formula; case; theory; remark; result
polar orthorhombic (Pca21) Hf0.5Zr0.5O2 with Ti on 6.25% of the cation sites; (001) film at +1% biaxial strain, one quasi-random Hf15Zr15Ti2O64 cell, lowest unconstrained path found for polarization reversal in 32 formula units; GGA-PBEsol; "not checked against measurements; the path passes a structure below both polar states"; ferroelectric switching barrier 14.2 meV per formula unit
InGaZnO₄ in the amorphous phase; "Zn atom (neighbours O at 1.95, 2.00, 2.11, 2.16 and 2.17 Å; nearest metal In at 3.16 Å; 4.5 Å from the defect) at interstitial H (charge 0; as H on metal; nearest metals Zn at 1.8 Å, Zn at 2.4 Å, Ga at 2.4 Å, In at 2.5 Å and In at 2.9 Å)"; LAK on r²SCAN geometries; "a learned potential made the glass; the isotropic part lacks core polarization; this form is never the stable one in HSE06"; "isotropic HFCC of ⁶⁷Zn -3.2 MHz; principal ⁶⁷Zn HFCC (smallest in magnitude) -0.7 MHz; principal ⁶⁷Zn hyperfine coupling constant of intermediate magnitude -3.8 MHz; principal value of A(⁶⁷Zn) with the largest magnitude -5.1 MHz"